Simulation summary

hexagonal Hf$_4$AuAlN$_2$ (P-6m2, #187) was studied in r2SCAN meta-GGA, where its calculated band gap with spin-orbit coupling equals 0.00 eV.